| crystal | case | functional | remark | isotropic ⁶⁹Ga hyperfine interaction A_iso [MHz] | principal value of A(⁶⁹Ga) with the smallest magnitude [MHz] | ⁶⁹Ga hyperfine principal value (intermediate in magnitude) [MHz] | largest-magnitude principal value of the ⁶⁹Ga hyperfine tensor [MHz] |
|---|---|---|---|---|---|---|---|
| amorphous In-Ga-Zn-O (In:Ga:Zn = 2:3:1) | Ga atom (neighbours O at 1.84, 1.86, 1.94 and 1.96 Å; nearest metal In at 2.99 Å; 2.01 Å from the defect) at an O vacancy (charge +1; the missing O was bonded to 1 In and 2 Ga; nearest metals Ga at 1.8 Å, Ga at 2.0 Å, In at 2.3 Å, Ga at 3.4 Å and Zn at 3.6 Å) | HSE06 on r2SCAN geometries | not checked against measurements; a learned potential made the glass; this method's Ga and In couplings were 30 to 70% too small in two measured radicals; the isotropic part lacks core polarization; this form is never the stable one in HSE06 | 187 | 171 | 175 | 216 |
| a-Ga-Zn-O (cation ratio Ga:Zn = 1:1) | Ga atom (neighbours O at 1.83, 1.83, 1.85 and 1.85 Å; nearest metal Ga at 3.04 Å; 4.7 Å from the defect) at an O vacancy holding one H (charge 0; as H on metal; the missing O was bonded to 2 Ga and 1 Zn; nearest metals Ga at 1.6 Å, Ga at 2.0 Å, Zn at 2.2 Å, Ga at 3.3 Å and Ga at 3.5 Å) | DFT (r2SCAN) | not checked against measurements; a learned potential made the glass; it may ionize in a larger cell; this method's Ga and In couplings were 30 to 70% too small in two measured radicals; the isotropic part lacks core polarization; this form is never the stable one in HSE06 | 99.0 | 97.0 | 97.0 | 103 |
| a-In-Ga-O (cation ratio In:Ga = 1:1) | Ga atom (neighbours O at 1.82, 1.85, 1.88 and 1.94 Å; nearest metal Ga at 2.94 Å; 4.19 Å from the defect) at interstitial H (charge 0; as H on metal; nearest metals Ga at 1.9 Å, Ga at 2.5 Å, In at 2.7 Å, Ga at 2.7 Å and In at 2.7 Å) | HSE06 on r2SCAN geometries | a learned potential made the glass; this method's Ga and In couplings were 30 to 70% too small in two measured radicals; the isotropic part lacks core polarization; this form is never the stable one in HSE06 | 39.7 | 36.7 | 36.8 | 45.5 |
| amorphous In-Ga-Zn-O (In:Ga:Zn = 1:4:1) | Ga atom (neighbours O at 1.86, 1.86, 1.86 and 2.02 Å; nearest metal Zn at 2.75 Å; 1.96 Å from the defect) at an O vacancy (charge +1; the missing O was bonded to 3 Ga and 1 Zn; nearest metals Ga at 1.7 Å, Ga at 2.0 Å, Ga at 2.4 Å, Zn at 2.6 Å and Ga at 3.6 Å) | HSE06 on r2SCAN geometries | not checked against measurements; a learned potential made the glass; this method's Ga and In couplings were 30 to 70% too small in two measured radicals; the isotropic part lacks core polarization; this form is never the stable one in HSE06 | 290 | 267 | 270 | 333 |